selenium vacancy close to the h-BN/ML-WSe<sub>2</sub> interface, 1.6 Å into the monolayer WSe2 from interface 1 by HSE06+D3(BJ) (remark: one site in one model; shallow levels aren't counted; includes a wider rearrangement of the stack) => stable charge with the Fermi level at the VBM of monolayer WSe2 0.00 e, stable charge with the Fermi level at the CBM of monolayer WSe2 -1 e